Crystal & Case & Method & Remark & Result \\
\hline
Ge(100) (2×1) surface with two H per dimer, one on each dimer atom & reaction Ge-H* + SiH2(NEt2)2 → Ge-NEt2* + SiH3(NEt2) (ligand's swap with surface hydrogen), 1.28 nm² cell & r²SCAN+rVV10 & not checked against measurements & adsorption energy before reaction (negative if bound) -0.62 eV; reaction energy (from the separated reactants to the separated products) 0.53 eV; reaction energy (from the separated reactants to the adsorbed products, before desorption) 0.05 eV; desorption energy of the gaseous product 0.48 eV \\
α-cristobalite SiO2(101) with 4.9 single silanols per nm² & reaction Sn-O-H* + ZnEt2 → Sn-O-ZnEt* + C2H6 (next cycle's ligand exchange; following O-H* + SnCl4 → O-SnCl3* + HCl and then O-SnCl3* + H2O → O-SnCl2(OH)* + HCl and then O-SnCl2(OH)* + H2O → O-SnCl(OH)2* + HCl and then O-SnCl(OH)2* + H2O → O-Sn(OH)3* + HCl; the grafted Sn is bonded to one O and one OH of the surface), 1.63 nm² cell & r²SCAN+rVV10 & not checked against measurements; the starting surface has a lower form & adsorption energy before reaction (negative if bound) -0.85 eV; reaction energy (from the separated reactants to the separated products) -1.47 eV; reaction energy (from the separated reactants to the separated products, at the best site found) -1.55 eV; reaction energy (from the separated reactants to the adsorbed products, before desorption) -1.77 eV; desorption energy of the gaseous product 0.31 eV \\